Compound, Space group, Case, Method, "Shortest W-W distance (among the unstrained crystal's neighbours, at the highest stress) [Å]", "Longest W-W distance (among the unstrained crystal's neighbours, at the highest stress) [Å]"
cubic W, Im-3m, pure shear stress on the (001) plane in the [100] direction, r²SCAN, 2.58, 3.38